r2SCAN+rVV10 gives the reaction B-O + H2O → B-OH + H-O of one molecule with one B-O bond in borosilicate glass with four B to 15 Si (modelled as Si30B8O72) (at one 1.36 Å bond picked as typical, with the attacked B bonded to 3 O, and the leaving O to 1 B and 1 Si at an angle of 150° to the bond, with the molecule beside it, before it reacts) (remark: the glass is a bond-switching model) a d(B–O) between the attacked and leaving atoms of 1.41 Å, a distance between the attacked B and the O of the molecule of 1.70 Å, a separation between the incoming molecule's O and the transferred H of 0.98 Å and a distance between the leaving O and the transferred H of 3.31 Å.

r2SCAN+rVV10 predicts that the reaction B-O + HF → B-F + H-O of one molecule with one B-O bond in borophosphosilicate glass (BPSG) with 3 B and 2 P atoms per 14 Si atoms (Si28B6P4O75 cell) (at one 1.35 Å bond picked for a low product, with the attacked B bonded to 3 O, and the leaving O to 1 B and 1 Si at an angle of 134° to the bond, in the product) (remark: the glass is a bond-switching model; the attacked bond doesn't fully break) has a d(B–O) between the attacked and leaving atoms of 1.60 Å, a distance between the attacked B and the F of the molecule of 1.39 Å, a separation between the incoming molecule's F and the transferred H of 3.21 Å and a distance between the leaving O and the transferred H of 1.05 Å.